| Compound | Case | Method | Remark | net Bader charge of the reacting O atom at the TS [e] | net Bader charge of the reacting H atom at the TS [e] | net Bader charge of the reacting W atom at the TS [e] | net Bader charge of the reacting F atom at the TS [e] |
|---|---|---|---|---|---|---|---|
| amorphous SiO2 with 4.1 OH per nm² | reaction O-H* + WF6 → O-WF5* + HF at a full inhibitor layer of acetic acid (bound by AcOH + OH* → C2H3O2* + H2O; 3.4 per nm²), less one molecule per cell,, 1.45 nm² cell | r2SCAN+rVV10 | one patch of a glass that a learned potential made; the slab has a lower form | -1.41 | 0.71 | 3.45 | -0.69 |